bare β-Si3N4(0001), surface Si atom (bonded to 3 N, and to C of the adsorbate; 0.2 Å below the adsorbate-free surface's top heavy atom; one of 2 alike) beside reacted GaEt3 (split into C2H5Ga (on N) and 2 × C2H5 (on Si)), coverage 0.67 per nm²
functional: r2SCAN+rVV10
remark: the surface is metastable, as it has a lower form; other products may be lower
min. Si-N bond distance: 1.71 Å
length of the longest silicon–nitrogen bond: 1.80 Å
d(Si–C_ads): 1.88 Å